1. CuAl3P2Te2 [P-4m2]: LDA calculated energy band gap 0.55 eV